| formula | space group | system | theory | remark | result |
|---|---|---|---|---|---|
| AsCaZn | C2/m | - | r²SCAN | - | formation energy from the elements -0.9 eV/atom |
| C4H10 | P2_1/c | at 1 GPa | SCC-DFTB+LJ (tight binding) | doubtful | hole eff. mass (directional harmonic avg.) 4.443 mₑ |
| Ga3Se2 | R-3m | - | SevenNet-0 (machine-learned potential) | doubtful: it relaxed to a cell whose proportions differ from the given one's by over 8% | cell volume per atom 23 Å^3/atom |
| CoPtAg2Al4 | P4mm | - | PBEsol+SOC | - | density of states within about 0.2 eV of the Fermi energy 0.329 states/eV per atom; largest local magnetic moment (spin contribution) 0.595 μ_B; max. abs. orbital moment on a single atom 0.020 μ_B |
| MnPd3Zn4 | P4/mmm | -1% biaxial strain in the (001) plane | PBEsol | - | unit cell dimension a 3.023 angstrom; unit-cell parameter c 11.81 angstrom; mass density 9.785 g/cm³; mean distance to the closest neighbouring atom 2.592 angstrom; shortest Mn–X distance (X in the first shell) 2.569 angstrom; maximum distance from Mn to its first-shell neighbors 3.023 angstrom |
| Au2Cu9Ni3Pt | Cm | - | EAM (force field) | without LO-TO splitting | highest phonon wavenumber at q = 0 (without LO–TO splitting) 260 1/cm |
| Cd4HgSe6Zn | P1 | - | HSE06 | - | theoretical band gap Eg 1.3 eV |
| ordered Cd0.25Zn0.75Se | P-4m2 | - | HSE06 | - | cell volume per atom 25 Å^3/atom |
| Mg5S4SnTe2 | P3m1 | - | MS0 | - | hole eff. mass (directional harmonic avg.) 0.540 mₑ |
| AsPb | C2/m | -1.5% uniaxial strain along [001] | r²SCAN+rVV10 | - | unit cell dimension a 16.60 angstrom; unit-cell parameter b 4.318 angstrom; unit-cell parameter c 10.07 angstrom; mass density 7.869 g/cm³; mean distance to the closest neighbouring atom 2.617 angstrom; shortest As–X distance (X in the first shell) 2.427 angstrom |
| NiAg7 | I4/mmm | - | HSE06 | - | formation energy from the elements 0.1 eV/atom |
| Ba3Bi2N7 | I4/mmm | - | PBEsol | - | cell volume per atom 18 Å^3/atom |
| PTeYZn | R-3m | - | HSE06+D3 | - | theoretical minimum direct band gap 0.731 eV |
| AlCaF6In | P312 | - | r²SCAN | - | cell volume per atom 17 Å^3/atom |
| NbPtSe3Te | Cm | - | PET-OMAD-S (machine-learned potential) | doubtful: it includes the strain energy of another functional's geometry | formation energy from the elements -0.5 eV/atom |
| C2H7N3O2 | P-1 | - | HSE06+D3 | - | theoretical minimum direct band gap 5.227 eV |